Computed values

Crystal & Symmetry & System & Method & Calculated band gap [eV] \\
\hline
V4GaGe & P4/mmm & +2% biaxial strain in the (001) plane, other dimensions held & mBEEF & 0.00 \\